Calculated properties

## AmGe2VO7 (C2)
r²SCAN+U results
magnetisation μ0M: 0.66 T

## C12H9BrO (Cc, no. 9)
r²SCAN+rVV10 results
formation energy from the elements: -0.04 eV atom⁻¹